DFT results

| formula | symmetry | case | theory | result |
|---|---|---|---|---|
| rhombohedral Mn3O7P | R3m | - | DFT (PBEsol) | heat of formation -1.80 eV per atom |
| cubic AgAlScZn | F-43m | - | DFT-LDA | density of states within about 0.2 eV of the Fermi energy 0.297 states/eV per atom; Fermi velocity averaged over the Fermi surface 7.929 10⁵ m/s |
| orthorhombic Pb2Se3Sr | Immm | - | HSE06 hybrid DFT | average volume per atom 29.9 Å^3/atom |
| ScSbSe3 | - | sheet, -0.8% biaxial strain in its plane | DFT (PBEsol) | lowest optical phonon frequency at Γ (imaginary shown as negative) 58.66 cm⁻¹ |